DFT results

crystal	functional	remark	Eth (thermochemical, 0 K) [eV]
gas-phase ion-pair formation e⁻ + AlH2(nPr) → AlH(nPr)⁺ + H⁻ + e⁻	CCSD(T)//ωB97X-D3(BJ)	not checked against measurements	9.14